Simulation summary

1. orthorhombic Ag1 Ga1 Zn2 (Imm2): r2SCAN mean Bader basin volume (Ag) 17.6 Å³, mean Bader basin volume (Zn) 14.5 Å³, mean Bader basin volume (Ga) 16.1 Å³
2. Pt3CuSi5 (C2/c): r2SCAN mean Bader basin volume (Pt) 22.9 Å³, mean Bader basin volume (Cu) 12.2 Å³, mean Bader basin volume (Si) 12.0 Å³
3. cubic Ca6 Te8 Th1 (Fm-3m): r2SCAN+rVV10 mean Bader basin volume (Ca) 14.8 Å³, mean Bader basin volume (Th) 23.7 Å³, mean Bader basin volume (Te) 49.6 Å³
4. orthorhombic F3 Gd2 N1 (Ibam): r2SCAN mean Bader basin volume (Gd) 15.9 Å³, mean Bader basin volume (N) 17.3 Å³, mean Bader basin volume (F) 14.6 Å³
5. orthorhombic Cr2 Ga3 V3 (Imm2): r2SCAN mean Bader basin volume (V) 12.0 Å³, mean Bader basin volume (Cr) 13.3 Å³, mean Bader basin volume (Ga) 16.9 Å³
6. orthorhombic C1 F2 Na1 O3 Yb1 (Pnma): r2SCAN mean Bader basin volume (Na) 8.2 Å³, mean Bader basin volume (Yb) 11.7 Å³, mean Bader basin volume (C) 3.3 Å³, mean Bader basin volume (O) 15.4 Å³, mean Bader basin volume (F) 14.1 Å³
7. monoclinic Cu1 Ni1 (C2/m): r2SCAN mean Bader basin volume (Ni) 11.1 Å³, mean Bader basin volume (Cu) 10.8 Å³
8. trigonal Ni4 O9 Pd2 (P-3c1): r2SCAN+U mean Bader basin volume (Ni) 8.0 Å³, mean Bader basin volume (Pd) 11.0 Å³, mean Bader basin volume (O) 10.5 Å³
9. hexagonal B2 Gd1 Rh3 (P6/mmm): r2SCAN mean Bader basin volume (Gd) 15.9 Å³, mean Bader basin volume (Rh) 15.8 Å³, mean Bader basin volume (B) 7.8 Å³
10. cubic Ni2 Ti1 Zn1 (Fm-3m): r2SCAN mean Bader basin volume (Ti) 9.4 Å³, mean Bader basin volume (Ni) 13.8 Å³, mean Bader basin volume (Zn) 12.2 Å³
11. δ-gallium (R-3m): r2SCAN mean Bader basin volume (Ga) 18.2 Å³
12. Sc2Pd5In (Pbam): r2SCAN mean Bader basin volume (Sc) 10.2 Å³, mean Bader basin volume (Pd) 19.0 Å³, mean Bader basin volume (In) 17.1 Å³
13. orthorhombic Ba1 Ga1 Mg4 (Pmma): r2SCAN mean Bader basin volume (Ba) 32.8 Å³, mean Bader basin volume (Mg) 19.1 Å³, mean Bader basin volume (Ga) 54.8 Å³
14. triclinic Ag4 Au7 Pt1 (P-1): r2SCAN mean Bader basin volume (Pt) 18.2 Å³, mean Bader basin volume (Ag) 15.4 Å³, mean Bader basin volume (Au) 18.0 Å³
15. monoclinic Bi1 Mg1 O5 Ta1 (P2<sub>1</sub>/c): r2SCAN mean Bader basin volume (Bi) 20.8 Å³, mean Bader basin volume (Mg) 4.8 Å³, mean Bader basin volume (Ta) 11.9 Å³, mean Bader basin volume (O) 16.6 Å³
16. hexagonal Al1 K6 Na3 Sb4 (P6<sub>3</sub>/mmc): r2SCAN+rVV10 mean Bader basin volume (K) 24.2 Å³, mean Bader basin volume (Na) 11.9 Å³, mean Bader basin volume (Al) 15.2 Å³, mean Bader basin volume (Sb) 66.7 Å³
17. orthorhombic Np1 Po4 Tb1 (Imm2): r2SCAN+rVV10 mean Bader basin volume (Tb) 19.0 Å³, mean Bader basin volume (Np) 23.6 Å³, mean Bader basin volume (Po) 39.7 Å³
18. C5H8O3S2 (P21/c): r2SCAN+rVV10 mean Bader basin volume (C) 8.0 Å³, mean Bader basin volume (H) 5.7 Å³, mean Bader basin volume (O) 16.0 Å³, mean Bader basin volume (S) 27.8 Å³
19. orthorhombic Au1 Ga4 Sr1 (Cmcm): r2SCAN mean Bader basin volume (Sr) 18.1 Å³, mean Bader basin volume (Au) 24.8 Å³, mean Bader basin volume (Ga) 19.8 Å³
20. Nb4RhPt3 (C2/m): r2SCAN mean Bader basin volume (Nb) 13.3 Å³, mean Bader basin volume (Rh) 17.0 Å³, mean Bader basin volume (Pt) 19.3 Å³
21. tetragonal Al1 Cr1 O6 Ta1 (P4<sub>2</sub>nm): r2SCAN+U mean Bader basin volume (Al) 3.2 Å³, mean Bader basin volume (Cr) 6.8 Å³, mean Bader basin volume (Ta) 8.8 Å³, mean Bader basin volume (O) 11.9 Å³
22. tetragonal Au2 Fe1 Ni1 (P4mm): r2SCAN mean Bader basin volume (Fe) 10.6 Å³, mean Bader basin volume (Ni) 11.5 Å³, mean Bader basin volume (Au) 18.1 Å³
23. rhombohedral Au2 Zn15 Zr2 (R-3m): r2SCAN mean Bader basin volume (Zr) 16.5 Å³, mean Bader basin volume (Au) 21.0 Å³, mean Bader basin volume (Zn) 14.1 Å³
24. monoclinic Cd2 K3 O6 Rh1 (C2/m): r2SCAN mean Bader basin volume (K) 17.2 Å³, mean Bader basin volume (Cd) 15.0 Å³, mean Bader basin volume (Rh) 10.7 Å³, mean Bader basin volume (O) 13.1 Å³